First-principles data

## a single Ru adatom on Cu(111) with Pt in a quarter of its top layer
RPBE results
remark: not checked against measurements; the added element's arrangement is assumed
hopping barrier along the easiest diffusion direction: 0.233 eV

## isolated Mo_ad on Co(0001) (biaxial tension, ε = 3%)
r2SCAN+rVV10 results
remark: not checked against measurements; functionals disagree on its spin
hopping barrier along the easiest diffusion direction: 0.276 eV

## single Cu adatom on Ta(110) covered by one pseudomorphic W layer
RPBE results
remark: not checked against measurements; the added element's arrangement is assumed
hopping barrier along the easiest diffusion direction: 0.290 eV

## single Ru adatom on the W(110) surface alloy with 25 at.% Ge in the outermost layer
RPBE results
remark: not checked against measurements; the added element's arrangement is assumed
hopping barrier along the easiest diffusion direction: 0.803 eV
surface exchange barrier: 0.221 eV